Calculated properties

Within PBE0-D3(BJ)/SMD//B3LYP-D4, the aqueous cleavage of the Ge-Ge bond of Ge(OH)2-Ge on an edge of a ten-atom cage cut from germanium and capped with H, as on a (100) face (a cluster model of germanium) by water (neat H₂O, direct path not via an adduct, 3 added explicit H₂O) (remark: this method missed its lab check; rough, as its top isn't a saddle; ωB97M-V's barriers for Ge and SiGe are far above those from measured etch rates) is found to have an overall free-energy barrier ΔG‡ (25 °C, largest climb from the reactants or any earlier minimum) of 129.0 kJ mol⁻¹ and a log10 of the Eyring rate constant per bond (s⁻¹) in pure water at 25 °C of -9.8.
a Si dangling bond (backed by three C) near the interface of SiO2 on the polar faces of 4H-SiC (0.8 Å into the 4H-SiC from interface 1, the Si face, (0001), of 4H-SiC against SiO2, total charge 0, reaction: among the atoms of Si-H + H2S, a step that breaks Si-H and S-H and forms Si-H, Si-S and O-H) was studied in HSE06 (remark: one path at one site in one model; not checked against measurements), where its reaction energy, ΔE equals 0.90 eV.
bulk InAs (F-43m) in which 3.12% of the arsenic sites are occupied by tin (impurity density 5.6×10²⁰ cm⁻³) (ordered neutral dopants, r2SCAN+rVV10 lattice parameters of the pristine host, spin-orbit coupling neglected) was studied in r2SCAN (remark: not checked against measurements), where its VBM shift upon doping, with host-core alignment equals 0.191 eV, its fraction of spectral weight preserved at the valence band edge equals 81 %, its atom-projected weight of Sn at the valence band edge EV equals 12 %, its shift of the conduction band minimum on doping, referenced to the host atomic cores equals 0.096 eV, its unfolded spectral weight of the conduction band minimum equals 97 % and its Sn character of the CBM equals 1.1 %.
Within r2SCAN, a H–W defect pair (H_i–W_Hf) in ordered Hf0.5Zr0.5O2 (Pc, No. 7) (spin state with total moment 2 μB for defect charge -1 and 1 μB for defect charge -2, metastable form of the defect at charge -2) (remark: from an extrapolated curve; such barriers missed their lab check, and real ones can be far lower) is found to have a Marcus barrier for conduction-band electron capture by the -1 charge state of 0.07 eV.
SiHCl3 on the Si-terminated tetragonal MoSi2(112) surface at an initial Br coverage of 6.5 atoms/nm² (slab cell with a surface area of 1.24 nm²) was studied in rev-vdW-DF2 (remark: the surface itself rearranges; the layer rearranges into a lower form than its reference), where its maximum Cl-Si bond length within the adsorbate equals 2.05 Å and its Si–H bond distance in the adsorbate equals 1.48 Å.
He trapped at a vacancy of Al in Mo3Al (Pm-3n) (He next to 12 Mo) was studied in r2SCAN, where its d_min(He-Mo) equals 2.75 Å and its He offset from the closest perfect-lattice Al position (a vacancy) equals 0.00 Å.
thermal ALD of TiSi2 on Si/Ti-terminated C54-TiSi2(131) (axes a < b < c) from Ti(N(CH3)2)2Cl2, then SiH2I2 (doses: 10 Pa for 2 s then 100 Pa for 10 s, with 5 s purges) was studied in a mean-field microkinetic model on rev-vdW-DF2 (worse than guessing on published processes) (remark: this model missed its lab check; growth from the precursor alone may be false; the model has no sink for the precursor's carbon, so any that stays limits growth; some by-products' volatility is assumed; saturation is unsure, as dense layers rebuild the surface; no growth of TiSi2, with solid SiC favoured; that may be false, as this functional puts deposition too far uphill), where its net number of Si atoms deposited per unit area per cycle at 100 °C equals 0.00 atoms/nm² and its net number of Ti atoms deposited per unit area per cycle at 100 °C equals 0.00 atoms/nm².
Within HSE06, S on Ge's site next to a vacancy of Ge in diamond-cubic Ge (Fd-3m) (at the measured lattice, charge -1, spin 1/2, about Cs symmetry, nucleus: Ge with 4 Ge at 2.46 to 2.53 Å, 2.53 Å from the atom with the most spin, mean of 2 alike) (remark: probably depends on the cell's size; sensitive to the k-mesh) is found to have a spin density integrated over the atom's Voronoi cell of 0.070 electrons, a s-orbital spin population in the atom's PAW sphere of 0.008 electrons, a site-projected net spin of p character (PAW sphere) of 0.032 electrons and a d-orbital spin population in the atom's PAW sphere of 0.002 electrons.